DFT results

* MgO (magnesia), mercury substitutional on magnesium, charge +2, spin 1, about Oh symmetry: PBEsol on HSE06 geometries net spin on all the Hg atoms 0.39 electrons, net spin on all the Mg atoms 0.01 electrons, net spin on all the O atoms 1.60 electrons